Calculated properties

PBEsol+D3(BJ) predicts that ordered Sn<sub>0.75</sub>Si<sub>0.25</sub> in P-4m2 (uniaxial [110] strain of +1.6%) has a mean atomic volume of 30 Å3/atom.
GGA-PBE predicts that ScInAl2N4 in P3m1 (-2.25% biaxial strain in the (11-20) plane) has a mean atomic volume of 13 Å3/atom.
GGA-PBE gives CaMnPb in Imm2 a net spin moment of 0.0 μ_B/atom.
GGA-PBEsol predicts that cerium barium tin oxide (Ce<sub>2</sub>BaSnO<sub>6</sub>) in R3 (remark: without LO-TO splitting) has a highest Γ-point phonon frequency of 665 cm-1.
GGA-PBE predicts that LiYTa intermetallic in P6<sub>3</sub>/mmc has a calculated E<sub>g</sub> of 0.0 eV.
LDA gives MnFe<sub>2</sub>Ni intermetallic in P4/mmm (uniaxial [001] strain of +2%) (remark: doubtful) a net spin moment of 0.5 μ_B/atom.
GGA-PBE predicts that ordered Mg<sub>0.5</sub>Cd<sub>0.5</sub>S<sub>0.75</sub>Se<sub>0.25</sub> in Cmmm ((010) plane strained biaxially by -1%) (remark: doubtful: the gap is so narrow that the bands may be crossed or inverted) has a calculated E<sub>g</sub> of 0.0 eV.
rVV10 predicts that FeNbS<sub>2</sub>Se<sub>2</sub> in P-6m2 has a lowest zone-center optical phonon frequency (negative if imaginary) of 19.34 cm-1.